{"compound": "a-SiO₂ carrying 2.1 trimethylsilyloxy groups and 2.1 OH per square nanometre", "system": "O atom (in C4H13HfO4; bonded to C and Hf; one of 3 alike) of reacted Hf(OMe)4 (turned into C4H13HfO4 (with H from the slab, on O)), adsorbed at an areal density of 0.69/nm²", "method": "r2SCAN ΔSCF on r2SCAN+rVV10 geometries", "remark": "not checked against measurements; one small patch, and a learned potential made the glass; the surface is metastable, as it has a lower form; other products may be lower", "O 1s core-electron binding energy shift (ΔCEBE) relative to O bonded to both C and Hf in gas-phase tetramethoxyhafnium [eV]": -1.18, "initial-state part of the O 1s shift (relative to O bonded to C and Hf in gaseous Hf(OMe)4) [eV]": -0.30, "final-state (screening) part of the O 1s shift (relative to O bonded to C and Hf in gaseous Hf(OMe)4) [eV]": -0.88}